At the scalar-relativistic r2SCAN level, an isolated neutral Cu–Tc atom pair (spin treatment: unrestricted, state: lowest found) shows a N↑ − N↓ at 0.7 Å separation of 2, a N↑ − N↓ at 0.8 Å separation of 2, a N↑ − N↓ at 0.9 Å separation of 2, a N↑ − N↓ at 1 Å separation of 2, a N↑ − N↓ at 1.1 Å separation of 2 and a N↑ − N↓ at 1.2 Å separation of 2.
At the HSE06-D3(BJ)//r2SCAN+rVV10 level, the etch step (*N)SiF3 + CHF3(g) → *N(CHF2) + SiF4(g) (CHF3 breaking the last Si-N back bond; once the site has reacted with 2 HF) on β-Si3N4(0001) (θ_F = 6.0 nm⁻², θ_NH = 6.0 nm⁻²) (surface area of 1.50 nm² per cell) (remark: not checked against measurements) shows an initial-state adsorption energy E_ads (negative values indicate binding) of -0.29 eV, an E_rxn, isolated reactants to isolated products of -0.24 eV, an E_rxn at the best site found, isolated reactants to isolated products of -0.48 eV and a ΔE_rxn (separated reactants → adsorbed products, before desorption) of -0.54 eV.
According to transition-state theory on r2SCAN+rVV10, the reaction F* + MoCl5 → Cl* + MoFCl4 on a-SiO2 (F coverage: 4.1 nm⁻²) (10 Pa gas pressure, 1.45 nm² cell) (remark: this method missed its lab check on sticking probabilities; one patch of a glass that a learned potential made; the slab has a lower form) has an Arrhenius activation energy of the reaction from the adsorbed state at 250 °C of 1.12 eV, a log10 of the frequency factor for reaction of the adsorbed molecule in s⁻¹ at 250 °C of 12.0, a log10 of the first-order rate constant for reaction of the adsorbed species, in s⁻¹, at 250 °C of 1.1, a log10 k_r (reverse reaction, k_r in s⁻¹) at 250 °C of 8.4 and a log10 of the reaction probability at 250 °C of -10.7.
According to optB88-vdW//rev-vdW-DF2, Co(CH3NC(CH3)NCH2) adsorbed on Co/Si-terminated CoSi(100) precovered with 6.8 SiCl per nm² (in-plane cell area 1.17 nm²) (remark: the same calculation in rev-vdW-DF2 missed its lab check on clean surfaces; the layer has a lower arrangement that the search missed) has a formation energy relative to Co(s), CH4(g), NH3(g) and H2(g) of 4.01 eV.